rhombohedral ZrMoCN (R3m), P = 6 GPa by PBEsol → mean atomic volume 10.9 Å3/atom